At the vdW-DF-cx level, Bi3Rh (Pnma, orthorhombic) shows a formation energy from the elements of -0.1 eV atom⁻¹.

At the r2SCAN level, CaSi4C4 (R-3m) shows a net spin moment of 0.0 μB/atom.

At the r2SCAN level, Pt2ZnCaO6 (Cmmm, orthorhombic) shows a net spin moment of 0.0 μB/atom.

According to r2SCAN, InSb2Se4I (C2/m, monoclinic) has a static relative permittivity of 58.

At the r²SCAN+rVV10 level, Hg2TeF5 (P41212) shows a net spin moment of 0.0 μB/atom.

At the r2SCAN level, RuCr (Pmma, orthorhombic) shows an rms Fermi velocity of 2.58 10⁵ m/s.

According to r2SCAN, Ca3LaGe4 (Pmm2) has a formation energy from the elements of -0.8 eV atom⁻¹.

At the r²SCAN, from the elastic constants level, TiTaIrPtGe2 (Pmm2) shows a longitudinal elastic wave velocity of the polycrystalline aggregate of 4.93 km s⁻¹, a transverse elastic wave velocity vt of the polycrystalline material of 2.51 km s⁻¹ and a Debye temperature θD calculated from elastic constants of 320 K.

According to HSE06, AlZnAsSe (Pmm2, orthorhombic) has a computed Eg^dir of 1.93 eV and a computed energy gap including spin-orbit interaction of 1.89 eV.

At the r²SCAN+U level, monoclinic FePO4 (P2_1/c, monoclinic) shows a net spin moment of 0.0 μB/atom.

At the Boltzmann transport at a constant relaxation time (r²SCAN's bands fitted to HSE06's, with spin-orbit coupling) level, MoHfTeSe3 (P-3m1, trigonal) (temperature: 300, bands: hse06, doping: 20) shows a S (n-type, 10²⁰ cm⁻³, 300 K, constant τ) of -128 μV/K, an electron m*_cond at n = 10²⁰ cm⁻³ and 300 K of 0.42 m0, an n-type Fermi surface complexity factor Nv*K* at 10²⁰ cm⁻³ and 300 K of 4.0, an n-type PF_max (300 K, τ = 10 fs) of 11.6 μW/(cm K²), a peak thermoelectric power factor (PF) for electrons along the most favorable axis at room temperature with a constant relaxation time of 10 fs of 17.4 μW/(cm K²) and an n-type PF_best/PF_worst at room temperature and the optimal doping for the best axis of 1000.

At the r2SCAN level, Zr6YN8 (Fm-3m, cubic) shows a second-largest principal plasma energy ħω_p as a fraction of the largest of 1, a solar absorptivity of a planar surface of 49 %, a visible light transmission (VLT) at 200 nm film thickness of 6 %, a negative of the ratio of the real to the imaginary part of the permittivity at 555 nm of 0.00, a reflectivity R(λ = 555 nm) of 11 % and a polarised reflectance contrast ΔR at 555 nm of 0 points.